First-principles data

| Formula | Symmetry | Case | Method | Remark | V/N [Å^3/atom] |
|---|---|---|---|---|---|
| monoclinic BaSrO₄ | C2/m | (1+1) SL | r2SCAN | doubtful: two programs disagree under PBEsol | 15.3 |
| cubic HfPdNiZn | F4̄3m | - | r2SCAN | - | 14.8 |
| orthorhombic ZnGaPO | Pmc2₁ | - | PBEsol | - | 15.5 |
| monoclinic Mg₃Cd₃Se₂Te₄ | Cm | - | HSE06 | - | 31.9 |
| monoclinic HfTaTeSSe₂ | Pm | (1+1) SL | rVV10 | - | 24.6 |
| tetragonal LaFeGe | P4/nmm | - | r2SCAN | - | 20.6 |
| cubic Ta₃Zn | Pm3̄n | - | SevenNet-0 (machine-learned potential) | - | 17.2 |
| Mo4IrRhCo2 | P4/mmm | 1 + 1 superlattice | N12 | - | 13.6 |